Calculated properties

Compound & Symmetry & System & Method & Remark & Result \\
\hline
Hf₁₁Mo & #71 & - & DFT-HSE06 & - & density of states within about 0.4 eV of the Fermi level 0.810 states/eV per atom \\
Hf₄NbS₈Te₂ & #156 & - & DFT-PBEsol & - & density of states within about 0.4 eV of the Fermi level 0.304 states/eV per atom \\
InSnBi & Pnma & - & DFT-r2SCAN & - & density of states within about 0.4 eV of the Fermi level 0.510 states/eV per atom \\
BaCa₂CuSnSiO₈ & #143 & - & DFT-r2SCAN & - & density of states within about 0.4 eV of the Fermi level 0.189 states/eV per atom; spin polarisation near the Fermi level -99.98 %; largest spin moment on one atom 0.697 μB \\
La₂Cu₂O₅ & #55 & +1.6% (100) biaxial strain & TASK & - & density of states within about 0.4 eV of the Fermi level 0.232 states/eV per atom \\
BaRhSi & #198 & (110) plane strained biaxially by -3%, remaining dimensions unchanged & rMS-RPBEl & - & density of states within about 0.4 eV of the Fermi level 0.680 states/eV per atom \\
SrAl₆Zn₄ & #187 & - & DFT-HSE06 & doubtful & density of states within about 0.4 eV of the Fermi level 0.310 states/eV per atom \\
Ni₂AgCuIn₈ & #89 & - & HSE12+SOC & - & density of states within about 0.4 eV of the Fermi level 0.337 states/eV per atom \\
CuSbAs & #198 & at a pressure of 1 GPa & DFT-HSE06 & - & density of states within about 0.4 eV of the Fermi level 0.362 states/eV per atom \\
hexagonal Laves phase Mn₂Co₃Ge & - & (112̄0) plane strained biaxially by -1.5%, remaining dimensions unchanged & DFT-PBEsol & - & density of states within about 0.4 eV of the Fermi level 1.205 states/eV per atom; spin polarisation near the Fermi level -28.47 %; largest spin moment on one atom 3.235 μB; energy relative to the unstrained cell 6.113 meV/atom; mean in-plane stress, positive in tension -6.242 GPa \\
Mo₃WTi₂C₆ & #164 & - & DFT-HSE06 & - & density of states within about 0.4 eV of the Fermi level 0.334 states/eV per atom \\
NiGe₂ & #64 & [100], [010] shear strain component = +0.75% & vdW-DF-cx & - & density of states within about 0.4 eV of the Fermi level 0.369 states/eV per atom \\
VCu₂ & #63 & - & DFT-PBEsol & - & density of states within about 0.4 eV of the Fermi level 0.948 states/eV per atom \\
Ti₂Pt₃S₃Se₇ & #156 & at a pressure of 1 GPa & GFN1-xTB (tight binding) & - & density of states within about 0.4 eV of the Fermi level 0.914 states/eV per atom \\
V₆Cr₅Al & #71 & - & DFT-HSE06 & - & density of states within about 0.4 eV of the Fermi level 0.659 states/eV per atom \\
Hf₃Ni₄Ge₄ & #71 & - & DFT (LDA) & - & density of states within about 0.4 eV of the Fermi level 0.406 states/eV per atom \\
Au₈In₂Sb & #12 & - & DFT-r2SCAN & - & density of states within about 0.4 eV of the Fermi level 0.313 states/eV per atom \\
NiSbO₂ & #20 & ISPIN = 1 & DFT-r2SCAN & - & density of states within about 0.4 eV of the Fermi level 0.622 states/eV per atom; energy relative to the ferromagnetic start 564.2 meV per Ni atom \\
ordered Mg₀.₅Zn₀.₅Pd & #221 & - & DFT-r2SCAN & doubtful: the k-mesh, or the interpolation on it, may be too coarse & density of states within about 0.4 eV of the Fermi level 0.326 states/eV per atom \\
NbCo₂ & #194 & - & DFT-HSE06 & - & density of states within about 0.4 eV of the Fermi level 0.437 states/eV per atom; spin polarisation near the Fermi level 9.36 %; largest spin moment on one atom 2.199 μB \\
Ta₄MoSe₁₀ & #160 & - & DFT-r2SCAN & - & density of states within about 0.4 eV of the Fermi level 0.514 states/eV per atom \\
PbAs & #12 & - & SCAN+rVV10 & - & density of states within about 0.4 eV of the Fermi level 0.195 states/eV per atom \\
Zr₂W₃TiC₆ & #99 & (100) plane strained biaxially by +2%, remaining dimensions unchanged & vdW-DF & - & density of states within about 0.4 eV of the Fermi level 0.397 states/eV per atom \\
V11Mn & Immm & - & DFT-HSE06 & doubtful: it relaxed to a cell whose proportions differ from the given one's by over 8% & density of states within about 0.4 eV of the Fermi level 0.848 states/eV per atom \\
ordered Ba₀.₅Sr₀.₅Ga & #5 & - & DFT-PBEsol & - & density of states within about 0.4 eV of the Fermi level 0.766 states/eV per atom; energy relative to the Cmcm order 2.588 meV/atom \\
K2VBr6 & Fm-3m & spins alternating (111) planes & mBEEF & - & density of states within about 0.4 eV of the Fermi level 0.371 states/eV per atom; largest spin moment on one atom 1.284 μB \\
La₈IrRuZn₆ & #65 & at a pressure of 3 GPa & vdW-DF-cx & - & density of states within about 0.4 eV of the Fermi level 0.763 states/eV per atom \\
Nb₃Ru₅Co₄ & #47 & - & r²SCAN+rVV10 & - & density of states within about 0.4 eV of the Fermi level 0.971 states/eV per atom \\
WNi₂Si₃ & #26 & (100) plane strained biaxially by +1.5%, remaining dimensions unchanged & SCAN+rVV10 & - & density of states within about 0.4 eV of the Fermi level 0.252 states/eV per atom \\
Mo₄Cr₃WMn₄Al₄ & #215 & - & AM05 & - & density of states within about 0.4 eV of the Fermi level 0.852 states/eV per atom; spin polarisation near the Fermi level -39.02 %; largest spin moment on one atom 1.281 μB \\
Ge₂Si₃C₂ & #160 & - & DFT-PBEsol & - & density of states within about 0.4 eV of the Fermi level 0.178 states/eV per atom \\
La₆SbBi₅ & #12 & [100] axis strained uniaxially by +1.5% & DFT-r2SCAN & - & density of states within about 0.4 eV of the Fermi level 0.120 states/eV per atom; energy relative to the unstrained cell 1.574 meV/atom; uniaxial stress, positive in tension 0.931 GPa \\